S diffusion into the Al/Ru-terminated RuAl(110) surface, 1.3 S atoms/nm², from its most stable site up to 2.15 Å deep to that 2.15 to 4.3 Å deep / RPBE on rescaled rev-vdW-DF2 geometries (remark: not checked against measurements; metastable, as a structure with a displaced host atom lies over 1 eV lower; the saddle leads to a state with a displaced host atom; not the effective barrier, as the route passes a lower minimum that would trap the atom) / E$_{TS}$ − E$_{IS}$ without zero-point energy: 0.08 eV
GaP:Sn (F-43m, [Sn] = 1.5×10²¹ cm⁻³, 6.25% of the Ga sublattice), periodic array of neutral dopants, at the undoped r2SCAN lattice, no spin-orbit coupling / TASK on r²SCAN geometries (remark: the same calculation in HSE06 missed its lab check) / rigid-band electron optical effective mass of the undoped host at equal carrier density: 0.399 m_0 / unscreened Drude plasma frequency of the pure host with equivalent rigid-band electron doping: 2.31 eV
aqueous conversion of [Bi(NH2OH)(OH)(H2O)6]²⁺ (distorted dodecahedral, singlet, ligand bound by 1 amine N, protonated at O on N) to [Bi(NH2OH)(OH)(H2O)5]²⁺ (pentagonal bipyramidal, singlet, ligand bound by 1 O on N, protonated at amine N), balanced by liquid water; ligand, in any protonation state: hydroxylamine / PBE0-D3(BJ)/SMD//B3LYP-D4 with no outer waters (remark: not checked against measurements) / ΔG° at 25 °C: -18.3 kJ/mol
GaP, $\mathrm{S_{P}}$ center, charge +1, atom: Ga with 3 P at 2.34 Å and 1 S at 2.45 Å, 2.5 Å from the defect / r²SCAN ΔSCF (remark: such values missed their lab check, which had only other elements; one k-point can split like atoms by about 0.3 eV) / Ga 2p core-level shift (CLS) referenced to the ideal bulk crystal: 0.69 eV / initial-state term of ΔE$_{B}$(Ga 2p) (defective minus perfect crystal): 0.62 eV / final-state relaxation contribution to the Ga 2p BE shift from the perfect-lattice value: 0.07 eV
Ru(0001) (clean surface), ordered monolayer of the thiol C6HF5S (R-SH → RS* + ½ H2, R = pentafluorophenyl), 3.17 molecules per nm², 2 per cell / BEEF-vdW on rev-vdW-DF2 geometries (remark: this kind of calculation missed its lab check; such changes were mostly too negative; a ring has leant over, and binds through its carbons) / Φ$_{coated}$ − Φ$_{uncoated}$: 0.40 eV
Si3≡Si• dangling bond near the Al$_{2}$O$_{3}$/Si(001) interface, 0.9 Å into the Si from interface 1, the upper (001) face of Si against Al2O3, total charge -1, reaction: Si-H + H in a bond of the channel → bare Si + H2 / r²SCAN + harmonic transition-state theory (remark: one path at one site in one model; the bonds that change differ from those named; the products have a lower arrangement; only H's modes are counted; no tunnelling; the same calculation in HSE06 missed its lab check) / k$_{H}$/k$_{D}$ for the reverse reaction at 125 °C: 3.7 / k$_{H}$/k$_{D}$ for the reverse reaction at 400 °C: 2.6
monoclinic HfO2 (space group P21/c), interstitial H next to interstitial O, net spin 1 μB at charge -2 and 0 μB at charge -3, in a metastable form at charge -2 / HISS (remark: one charge is never the lowest (negative U); the pair isn't bound at some charges; such values missed their lab check) / E$_{em}$ for electron capture at q = -2 (vertical, if radiative): 0.99 eV / vertical optical transition energy for electron ionization at q = -3: 4.89 eV
[MoOCl$_{2}$(OH)$_{3}$]2- in aqueous media, octahedral, doublet / ωB97M-V/SMD//B3LYP-D4 with 12 explicit outer waters / total outer-water charge (IAO): -0.50 e
HfO$_{2}$ film on the Si(001) substrate, Si atom (bonded to 4 Si at 2.41 to 2.54 Å; 0.8 Å from the defect's centre; 4.0 Å into the Si from the interface) at a Si vacancy (charge -1; spin moment 1 μB; 4.6 Å into the Si from the interface) in a stack / r²SCAN ΔSCF on HSE06 geometries (remark: atoms' shifts narrowly missed their lab check; one small model of the interface; the mean of any spin-split line; atoms move off their sites; the frozen core made Si's shifts 12% too large in test molecules) / Si 2p core-level binding-energy shift ΔE$_{B}$ from the average peak position inside the pristine silicon: 0.22 eV
theta-Al$_{2}$O$_{3}$, $\mathrm{Cl_{i}}$ diffusion, path: the lowest for long-range travel along one line, charge +1 / DFT (r2SCAN) (remark: not checked against measurements) / migration barrier E$_{m}$: 0.25 eV
dimerized Si(100) (2×1) fully covered by OH/H pairs, one per dimer, with the OH groups in line along one side of the row, C atom (in a molecule with no bond to the surface; bonded to H, 2 C and Hf; one of 5 alike) of intact adsorbed HfCp(NMe2)3, coverage 0.85 per nm² / r²SCAN+rVV10 (remark: the surface is metastable, as it has a lower form) / r(C-H): 1.08 Å / r(C-C): 1.42 Å / r(C-Hf): 2.52 Å / Δz above the uppermost heavy atom of the adsorbate-free surface: 4.3 Å
TaC (space group No. 225), $\mathrm{S_{i}}$ diffusion, at rest S takes a site of C and pushes that atom out / RPBE + harmonic transition-state theory on rescaled r²SCAN geometries and vibrations (remark: not checked against measurements; the small cell strains the interstitial, raising its energy; the small cell strains the saddle, raising its energy; most of the impurity would be trapped at vacancies, so a measured diffusivity would be lower) / log₁₀ D (D in m²/s) at 100 °C: -44.9 / log₁₀ D (D in m²/s) at 400 °C: -28.1 / log₁₀ D (D in m²/s) at 800 °C: -20.3 / Arrhenius activation energy E$_{a}$ of diffusion at 400 °C: 2.79 eV / base-10 logarithm of the Arrhenius prefactor for diffusion in m²/s at 400 °C: -7.3